{"compound": "SnPb5SiC", "space_group": "I-4, no. 82", "method": "r2SCAN meta-GGA", "remark": "doubtful: the cell and its end members may not have kept one structure", "energy of mixing ΔE_mix (reference states: SnPb5Si2 and SnPb5C2, both in space group I-4) [meV per atom]": 9.891}